Computed values

1. Mg2SeTe (space group R-3m): MACE-MPA-0 (machine-learned potential) frequency of the lowest Γ-point optical mode (negative values denote imaginary frequencies) 65.17 cm⁻¹
2. Bi2Ge2O7 (space group C2/m): GGA-PBEsol frequency of the lowest Γ-point optical mode (negative values denote imaginary frequencies) 18.52 cm⁻¹
3. Pt2NiAgAl6 (space group P3m1): GGA-PBEsol frequency of the lowest Γ-point optical mode (negative values denote imaginary frequencies) 69.99 cm⁻¹
4. MnRh5Cu2 (space group I4/mmm): GGA-PBEsol frequency of the lowest Γ-point optical mode (negative values denote imaginary frequencies) 129.3 cm⁻¹
5. ScTi4Rh5 (space group P4/mmm): GGA-PBEsol frequency of the lowest Γ-point optical mode (negative values denote imaginary frequencies) 48.22 cm⁻¹